DFT results

With DD-RSH-CAM + a hydrogenic model with r²SCAN's band mass, we obtain for silicon-site phosphorus in 4H-carborundum (on the 2a site with 4 C neighbours at a mean 1.88 Å) (remark: this method missed its lab check) a (+1/0) CTL above the VBM of 3.29 eV and a (+1/0) CTL below the CBM of 0.05 eV. In experiments on SiC (4H, P63mc), the defect level below the conduction band is 53 meV (for P, donor, hexagonal site, electrical measurements) and the defect level below the conduction band is 60 meV, or 0.06 eV (for P, donor, hexagonal site). With r2SCAN, we obtain for cubic cobalt disilicide (Fm3̄m) (fluorite-type structure, under a constant hydrostatic pressure of 4 GPa, in tension along [111], other stresses relaxed, stress and strain counted from the hydrostatic state) (remark: the structure may change to another form before the highest stress) a ΔH at tensile strain ε = 9.4% of 65.8 meV/atom, a ΔH at tensile strain ε = 10% of 72.2 meV/atom, a ΔH at tensile strain ε = 12.5% of 100.6 meV/atom, a ΔH at tensile strain ε = 15% of 137.6 meV/atom, a ΔH at tensile strain ε = 17.5% of 182.6 meV/atom and a ΔH at tensile strain ε = 20% of 234.1 meV/atom. Calculations on an isolated pair of neutral S and Rh atoms (lowest electronic state found, positive if the Rh end is positive) with scalar-relativistic r²SCAN yield a net electric dipole at a pair distance of 0.25 Å of -1.10 D, a net electric dipole at a pair distance of 0.3 Å of -1.27 D, a net electric dipole at a pair distance of 0.35 Å of -1.67 D, a net electric dipole at a pair distance of 0.4 Å of -1.67 D, a net electric dipole at a pair distance of 0.45 Å of -1.53 D and a net electric dipole at a pair distance of 0.5 Å of 0.64 D. With HSE06, we obtain for a Si atom (bonded to 1 F at 1.59 Å and 3 C at 1.81 to 1.89 Å; bonded to the added F; 0.8 Å into the 4H-SiC from the interface) at a Si dangling bond (backed by three C) with added F (charge 0; 0.2 Å into the 4H-SiC from the interface) in a stack of SiO₂ on (112̄0) 4H-SiC (remark: one small model of the interface) a q_IAO(Si) in the ground state of 1.36 e.